Simulation summary

1. Cu3Pt2RhTe6 (P-31m): r2SCAN+D4 magnetic moment 0.00 μB/atom
2. PtIn (P63/mmc), (11-20) surface: DFT-r2SCAN work function 4.39 eV
3. AlAsSi2 (I-42d): DFT-r2SCAN formation energy 0.06 eV/atom
4. N8Sc4Ti3W (Pmmn), (001) slab: DFT-r2SCAN work function 2.79 eV
5. GaGeNaO4 (Pna21): DFT-r2SCAN bulk modulus 49 GPa
6. ordered ErSb0.25As0.75 (Pm-3m): r2SCAN+rVV10 density 8.50 g/cm³, energy above competing phases 52 meV/atom, states at Fermi level 0.08 per eV per atom
7. CuV2O6 (Pbcn), (310) surface, slab: large: the study of adsorption in HSE06 (starting from r2SCAN's structures) adsorption energy of OH by HSE06 2.08 eV
8. CoO6Sr2Ta (P63/mmc), (10-10) slab, non-spin-polarized: DFT-r2SCAN (remark: may be polar) surface energy 1.86 J/m2
9. MnO (P63/mmc), (0001) slab, on: cation: r2SCAN+U adsorption energy of CO on a metal or metalloid ion -0.25 eV, adsorption energy of H2O on a metal or metalloid ion -0.50 eV, adsorption energy of CO on a metal or metalloid ion less that of H2O 0.25 eV
10. Ga2GeO5 (P2/m): DFT-r2SCAN density 4.91 g/cm³, energy above competing phases 40 meV/atom, cohesive energy 4.92 eV/atom [expt.: Ga2GeO5 (Pnnm): density 4.98 g/cm³]
11. Fe2NiPt2Cu (Fdd2): DFT-r2SCAN largest atomic moment 3.26 μB, magnetisation 1.14 T, size of the spin polarisation at Fermi level 47 %, lead of parallel spins over the best other order 80 meV per magnetic atom
12. B4CaO7 (Pmn21): DFT-r2SCAN magnetic moment 0.00 μB/atom
13. Al2CsGe2Ir4 (P4/mmm): DFT-r2SCAN magnetic moment 0.00 μB/atom
14. Bi2Ca6S3 (C2/m), (010) slab: r2SCAN+rVV10 surface energy 0.64 J/m2
15. LaNbO4 (P2/c), (010) slab: r2SCAN+rVV10 semilocal ionisation energy 7.11 eV, semilocal electron affinity 3.24 eV
16. AuBi11LaO28Ta3 (P1), (011) slab: DFT-r2SCAN surface energy 0.63 J/m2
17. C3OSc8 (P-3m1), non-spin-polarized: DFT-r2SCAN formation energy -0.94 eV/atom
18. K2Sn(AsO4)2 (P-3), neutral O vacancy: DFT-r2SCAN change of the net moment by a vacancy 0.00 μB
19. LuAlO3 (P63/mmc), (10-10) surface: DFT-r2SCAN surface energy 1.10 J/m2
20. Co5H2Pa (Cmmm): DFT-r2SCAN shear modulus 57 GPa, Young's modulus 154 GPa
21. As16B2Be7Si7 (P-4), H interstitial (H_{i}): the study of a defect in HSE06 (with r2SCAN's lattice and size correction) defect's acceptor level by HSE06, above the valence-band top 0.88 eV, defect's deepest level by HSE06, from the nearer band edge 0.62 eV, formation energy of interstitial H⁺ at the valence-band top, from H2 gas, by HSE06 1.53 eV
22. Ba4O7W (P21), (10-1) slab: DFT-r2SCAN surface energy 0.66 J/m2
23. MgHfIr2 (Fm-3m): DFT-r2SCAN shear modulus 108 GPa, Young's modulus 276 GPa
24. SnGe19Si12 (I-43m): DFT-r2SCAN magnetic moment 0.00 μB/atom